{"formula": "8-formula-unit SrTiO3 perovskite supercell with 6 Ca substituted for Sr", "case": "1 SQS cell, stress = 0", "xc": "HSE06 on r2SCAN+rVV10 geometries", "remark": "not checked against measurements; the perovskite cell's tilts and polarity may come from its cation order", "energy relative to 0.25 perovskite SrTiO3 + 0.75 perovskite CaTiO3 [meV per formula unit]": 35.4}